{"compound": "Cs6OCl4", "space_group": "R-3c", "system": "+2% biaxial strain in the (0001) plane, other dimensions held", "method": "PBE", "nearest-neighbor distance averaged over all atoms [angstrom]": 3.143, "shortest center-to-vertex distance in the Cs coordination polyhedron [angstrom]": 2.886, "first-shell Cs bond distance (max.) [angstrom]": 2.886}
{"compound": "ordered ZnGa0.5Al1.5O4", "space_group": "Cm", "system": "-4.5% biaxial strain in the (010) plane, other dimensions held", "method": "LDA", "nearest-neighbor distance averaged over all atoms [angstrom]": 1.820, "shortest center-to-vertex distance in the Ga coordination polyhedron [angstrom]": 1.761, "first-shell Ga bond distance (max.) [angstrom]": 1.930}
{"compound": "B20 cobalt monosilicide", "space_group": "P2_13", "system": "+1.5% biaxial strain in the (111) plane, other dimensions held", "method": "PBE", "nearest-neighbor distance averaged over all atoms [angstrom]": 2.333, "shortest center-to-vertex distance in the Si coordination polyhedron [angstrom]": 2.314, "first-shell Si bond distance (max.) [angstrom]": 2.787}
{"compound": "WMoS4", "system": "sheet, on the lattice of WMoSe4", "method": "PBE", "nearest-neighbor distance averaged over all atoms [angstrom]": 2.443, "thickness d from the bottommost to the topmost atom [angstrom]": 3.052, "average S-site bond length (3 nearest neighbors) [angstrom]": 2.449}
{"compound": "tetragonal germania", "system": "+6.75% shear strain between [100] and [001]", "method": "PBEsol", "nearest-neighbor distance averaged over all atoms [angstrom]": 1.853, "shortest center-to-vertex distance in the O coordination polyhedron [angstrom]": 1.853, "first-shell O bond distance (max.) [angstrom]": 1.920}
{"compound": "ZrW4C5", "space_group": "P-6m2", "system": "on the lattice of NbW4C5", "method": "PBEsol", "nearest-neighbor distance averaged over all atoms [angstrom]": 2.175, "average Zr-site bond length (6 nearest neighbors) [angstrom]": 2.319}
{"compound": "Ga3Al2InSb6", "space_group": "Cm", "system": "+1.6% uniaxial strain along [100], other dimensions held", "method": "PBEsol", "nearest-neighbor distance averaged over all atoms [angstrom]": 2.837, "shortest center-to-vertex distance in the In coordination polyhedron [angstrom]": 2.989, "first-shell In bond distance (max.) [angstrom]": 3.342}
{"compound": "ordered AlSe0.5S0.5", "system": "isolated sheet, on the lattice of Ga2SeS", "method": "PBEsol", "nearest-neighbor distance averaged over all atoms [angstrom]": 2.387, "thickness d from the bottommost to the topmost atom [angstrom]": 4.814, "average Al-site bond length (4 nearest neighbors) [angstrom]": 2.436}
{"compound": "Sb4O4SeTe", "space_group": "C2/m", "method": "PBE+D3(BJ)", "remark": "doubtful", "nearest-neighbor distance averaged over all atoms [angstrom]": 2.373}
{"compound": "Mg2In2O5", "space_group": "P6_3/mmc", "system": "+2% biaxial strain in the (11-20) plane, other dimensions held", "method": "r2SCAN", "nearest-neighbor distance averaged over all atoms [angstrom]": 2.045, "shortest center-to-vertex distance in the In coordination polyhedron [angstrom]": 2.009, "first-shell In bond distance (max.) [angstrom]": 2.295}
{"compound": "Mn3Fe5", "space_group": "Cmm2", "system": "+6.75% shear strain between [100] and [001]", "method": "PBEsol", "nearest-neighbor distance averaged over all atoms [angstrom]": 2.329, "shortest center-to-vertex distance in the Mn coordination polyhedron [angstrom]": 2.285, "first-shell Mn bond distance (max.) [angstrom]": 2.510}
{"compound": "rubidium nickel tribromide (RbNiBr3)", "space_group": "P6_3/mmc", "system": "on the lattice of RbNiCl3", "method": "PBE", "nearest-neighbor distance averaged over all atoms [angstrom]": 2.726, "average Br-site bond length (2 nearest neighbors) [angstrom]": 2.519}
{"compound": "BiInSe3", "system": "isolated sheet, +1.5% biaxial strain in its plane", "method": "PBEsol", "nearest-neighbor distance averaged over all atoms [angstrom]": 2.793, "thickness d from the bottommost to the topmost atom [angstrom]": 6.539, "shortest center-to-vertex distance in the Se coordination polyhedron [angstrom]": 2.678, "first-shell Se bond distance (max.) [angstrom]": 3.052}
{"compound": "GaSbTe3", "system": "isolated sheet", "method": "PBEsol", "nearest-neighbor distance averaged over all atoms [angstrom]": 2.846, "thickness d from the bottommost to the topmost atom [angstrom]": 7.215, "cell length a [angstrom]": 4.009, "lattice parameter b [angstrom]": 7.138, "average Ga-site bond length (6 nearest neighbors) [angstrom]": 2.876}
{"compound": "zinc-blende CdS", "space_group": "F-43m", "system": "+1.5% uniaxial strain along [111], other dimensions held", "method": "PBE", "nearest-neighbor distance averaged over all atoms [angstrom]": 2.573, "shortest center-to-vertex distance in the Cd coordination polyhedron [angstrom]": 2.573, "first-shell Cd bond distance (max.) [angstrom]": 2.580}
{"compound": "NaCrO2", "space_group": "C2/m", "system": "+3.38% shear strain between [010] and [001]", "method": "r2SCAN", "nearest-neighbor distance averaged over all atoms [angstrom]": 2.085, "shortest center-to-vertex distance in the Cr coordination polyhedron [angstrom]": 2.013, "first-shell Cr bond distance (max.) [angstrom]": 2.019}
{"compound": "Ba2TiReO6", "space_group": "Fm-3m", "system": "on the lattice of Sr2TiReO6", "method": "PBEsol", "nearest-neighbor distance averaged over all atoms [angstrom]": 2.114, "average Ba-site bond length (12 nearest neighbors) [angstrom]": 2.763}
{"compound": "NbCoAl2", "space_group": "P4/mmm", "system": "+0.75% shear strain between [110] and [001]", "method": "PBEsol", "nearest-neighbor distance averaged over all atoms [angstrom]": 2.702, "shortest center-to-vertex distance in the Al coordination polyhedron [angstrom]": 2.702, "first-shell Al bond distance (max.) [angstrom]": 2.717}
{"compound": "ordered Ta1.5Nb1.5VN4", "space_group": "P3m1", "system": "-3% uniaxial strain along [11-20], other dimensions held", "method": "r2SCAN", "nearest-neighbor distance averaged over all atoms [angstrom]": 2.152, "shortest center-to-vertex distance in the Nb coordination polyhedron [angstrom]": 2.188, "first-shell Nb bond distance (max.) [angstrom]": 2.219}
{"compound": "LaRu2Cd2B", "space_group": "P4/mmm", "system": "+4.5% biaxial strain in the (001) plane, other dimensions held", "method": "PBEsol", "nearest-neighbor distance averaged over all atoms [angstrom]": 2.516, "shortest center-to-vertex distance in the B coordination polyhedron [angstrom]": 2.223, "first-shell B bond distance (max.) [angstrom]": 2.223}
{"compound": "ordered ZrBr1.5Cl2.5", "space_group": "P1", "system": "+2% biaxial strain in the (001) plane, other dimensions held", "method": "PBE+D3(BJ)", "nearest-neighbor distance averaged over all atoms [angstrom]": 2.449, "shortest center-to-vertex distance in the Zr coordination polyhedron [angstrom]": 2.330, "first-shell Zr bond distance (max.) [angstrom]": 2.824}
{"compound": "zinc pyroarsenate (Zn2As2O7)", "space_group": "C2/m", "system": "on the lattice of Zn2V2O7", "method": "PBE", "nearest-neighbor distance averaged over all atoms [angstrom]": 1.771, "average As-site bond length (4 nearest neighbors) [angstrom]": 1.726}
{"compound": "NbMoSi4", "space_group": "Cmmm", "system": "on the lattice of CoMoSi4", "method": "PBEsol", "nearest-neighbor distance averaged over all atoms [angstrom]": 2.538, "average Nb-site bond length (10 nearest neighbors) [angstrom]": 2.566}
{"compound": "ScInAl2O6", "space_group": "R3", "system": "on the lattice of ScTiAl2O6", "method": "PBEsol", "nearest-neighbor distance averaged over all atoms [angstrom]": 1.900, "average In-site bond length (6 nearest neighbors) [angstrom]": 2.174}